{"formula": "a-SiO2 terminated by OH at an areal density of 4.1 nm⁻²", "case": "band of the torsion of OH bonded to Si (mixed with the motion of the slab's own bonds; skeletal bend at Si bonded to four O; one mode per cell) at the reacting site after the step O-H* + SiMe3(NEt2) → O-SiMe2(NEt2)* + CH4, simulation cell of 1.5 nm²", "xc": "PBEsol", "remark": "such values missed their lab check in r2SCAN+rVV10; one small patch, and a learned potential made the glass; the product may have lower forms; less sure, as it couples to atoms that were held", "harmonic frequency [cm-1]": 851}